{"compound": "Cs6OCl4", "space_group": "R-3c, rhombohedral", "system": "(0001) plane strained biaxially by +1%", "method": "PBE", "computed band gap [eV]": 1.95}
{"compound": "KLiHI", "space_group": "P4mm, tetragonal", "system": "(100) plane strained biaxially by +1.5%", "method": "PBE", "computed band gap [eV]": 3.77}